Ca2Ga5Al3 (P-4m2) by DFT-r2SCAN => enthalpy of formation -0.3 eV/atom
Fe5Ge3O12 (Fdd2) by r2SCAN+U => enthalpy of formation -1.7 eV/atom
La4YN5 (I4) by DFT-r2SCAN => enthalpy of formation -1.6 eV/atom
PrCuAl (P-62m) by DFT-r2SCAN => enthalpy of formation -0.4 eV/atom
Li2Sc(HPO4)(PO4) (P21) by DFT-r2SCAN => enthalpy of formation -2.7 eV/atom
Cs3ICl6 (Pbam) by r2SCAN+rVV10 => enthalpy of formation -1.6 eV/atom
Na2TlCrF8 (Cmmm) by r2SCAN+U => enthalpy of formation -2.7 eV/atom
SrMnRhO6 (P312) by DFT-r2SCAN => enthalpy of formation -1.7 eV/atom